PET-MAD-S 1.6 (machine-learned potential) gives orthorhombic Ta$_5$CoRu$_5$Pt (Imm2) ([010], [001] shear strain component = +4.5%) a strain energy per atom of 9.775 meV atom⁻¹ and a shear stress of 4.598 GPa.

r2SCAN+D3(BJ) gives monoclinic TiTa$_2$VS$_8$ (P2/m) an electronic density of states near the Fermi level (within about 0.4 eV) of 0.411 states/eV per atom, a spin polarization near the Fermi level of 32.38 % and a maximum local spin moment of 1.589 μB.

MACE-MPA-0 (machine-learned potential) predicts that hexagonal Pd$_2$BiTe (P-6m2) (uniaxially strained by +2.4% along [1-100], zero transverse strain) has a strain energy per atom of 4.342 meV atom⁻¹ and a tension-positive uniaxial stress of 2.508 GPa.

RPA@r2SCAN gives fluorite-type SrCl2 (Fm-3m) a relative energy E$_{rel}$ (reference: P63/mmc structure) of -166.6 meV atom⁻¹.

mBEEF gives tetragonal Ni$_{12}$AlSi$_3$ (P4/mmm) an average volume per atom of 10.4 Å^3/atom.

HSE06@PBE gives Gd2S3-type yttrium sesquioxide (Pnma) a calculated minimum direct band gap of 4.511 eV. Measurements on Y2O3 (cubic, Ia-3) find a band gap of 5.6 eV.

PBEsol predicts that Ba2CoSeO6 (Fm-3m) has an average volume per atom of 12.6 Å^3/atom.

HSE06 gives Rh7Ni5 (Pmm2) (remark: doubtful: it includes the strain energy of another functional's geometry) an E$_f$ of -0.08 eV/atom.

r2SCAN predicts that rhombohedral Ti$_2$CrN (R3m) has an average volume per atom of 13.0 Å^3/atom.

rMS-RPBEl gives tetragonal ScRuSn$_5$ (P4/mmm) an E$_f$ of -0.24 eV/atom.

PBEsol predicts that tetragonal TaMn$_2$Ga (P4/mmm) (+2.4% isotropic strain within the (001) plane) has an orbital moment of the most magnetic element of 0.040 μB, a strain energy per atom of 11.49 meV atom⁻¹ and an average in-plane normal stress (+ tensile, − compressive) of 6.003 GPa.

SevenNet-l3i5 (machine-learned potential) gives YC (Fm-3m) a relative energy E$_{rel}$ (reference: Cmcm structure) of 23.94 meV atom⁻¹.